Computed values

cubic OsAl in Pm-3m, no. 221, free-standing 1.47 nm diameter [100] nanowire, 38 atoms per unit cell, composition Al19Os19, T = 300 K, transport along the wire axis, projected onto atomic spheres by r2SCAN (remark: magnetic here, unlike the bulk, perhaps spuriously; functionals differ widely on its moments) → ballistic conductance projected onto the under-coordinated atoms, normalised to the total 59.0 %
orthorhombic Ni2Si in Pnma, no. 62, free-standing 0.92 nm thick (010) film, 5-layer slab at 300 K, current in the [100] direction, from site projections within atomic spheres by r2SCAN → fraction of the ballistic conductance carried by layer 1 from the top (Ni/Si) 24.0 %, fraction of the ballistic conductance carried by layer 2 from the top (Ni/Si) 17.6 %, fraction of the ballistic conductance carried by layer 3 from the top (Ni/Si) 16.8 %, fraction of the ballistic conductance carried by layer 4 from the top (Ni/Si) 17.6 %, fraction of the ballistic conductance carried by layer 5 from the top (Ni/Si) 24.1 %
tetragonal NbP in I41md, no. 109, free-standing 0.67 nm thick (100) film, 4-atomic-layer slab, ordered Cl adsorption on the top side at 2.6 × 10¹⁴ atoms/cm², conduction along [010] at 300 K, site-projected within atomic spheres by r2SCAN → ballistic conductance fraction on the Cl adatoms 0.8 %, fraction of the ballistic conductance carried by layer 1 from the top (Nb/P) 25.5 %, fraction of the ballistic conductance carried by layer 2 from the top (Nb/P) 17.8 %, fraction of the ballistic conductance carried by layer 3 from the top (Nb/P) 21.5 %, fraction of the ballistic conductance carried by layer 4 from the top (Nb/P) 34.5 %
cubic Ir in Fm-3m, no. 225, free-standing 5.01 nm thick (100) film, 26-layer slab at 300 K, current in the [011] direction, from site projections within atomic spheres by r2SCAN → ballistic conductance projected onto layer 7 from the top, normalized to the total 3.9 %, ballistic conductance projected onto layer 8 from the top, normalized to the total 3.9 %, ballistic conductance projected onto layer 9 from the top, normalized to the total 3.8 %, ballistic conductance projected onto layer 10 from the top, normalized to the total 3.8 %, ballistic conductance projected onto layer 11 from the top, normalized to the total 3.9 %, ballistic conductance projected onto layer 12 from the top, normalized to the total 3.9 %
hexagonal VSi2 in P6222, no. 180, free-standing 1.13 nm thick (10-10) film, atomic layers: 17, termination: Si on both faces, as-cut spacing to next Si layer: 0.64 Å, temperature: 300 K, transport direction: [1-210], projection: atomic spheres by r2SCAN (remark: magnetic here, unlike the bulk, perhaps spuriously; functionals differ widely on its moments) → G_layer/G_total (ballistic, layer 7 from the top, Si) 0.6 %, G_layer/G_total (ballistic, layer 8 from the top, Si) 0.5 %, G_layer/G_total (ballistic, layer 9 from the top, V) 22.1 %, G_layer/G_total (ballistic, layer 10 from the top, Si) 0.4 %, G_layer/G_total (ballistic, layer 11 from the top, Si) 0.7 %, G_layer/G_total (ballistic, layer 12 from the top, V) 8.8 %
cubic PtAl in P213, no. 198, free-standing 3.9 nm thick (100) film, 32-atomic-layer slab, Al/Pt termination on both sides, each cleaved 0.92 Å above the next Al/Pt layer, in-plane current along the more conductive <100> direction at 300 K, from atomic-sphere projections by r2SCAN → fraction of the ballistic conductance carried by layer 7 from the top (Al/Pt) 2.3 %, fraction of the ballistic conductance carried by layer 8 from the top (Al/Pt) 2.3 %, fraction of the ballistic conductance carried by layer 9 from the top (Al/Pt) 2.2 %, fraction of the ballistic conductance carried by layer 10 from the top (Al/Pt) 2.4 %, fraction of the ballistic conductance carried by layer 11 from the top (Al/Pt) 2.3 %, fraction of the ballistic conductance carried by layer 12 from the top (Al/Pt) 2.4 %